DFT results

monoclinic HfO2 [P2_1/c], S-N pair (S(O)–N(i))
functional: DFT-HSE06
remark: S_O–N_i(+3) can rearrange into a lower defect; S_O–N_i can rearrange into a lower defect; a level of S_O–N_i may be missing
metastable trap level E_t − E_v (3+/4+): 1.10 eV
metastable trap depth E_c − E_t (3+/4+): 4.59 eV
metastable trap level E_t − E_v (2+/3+): 2.13 eV
metastable trap depth E_c − E_t (2+/3+): 3.55 eV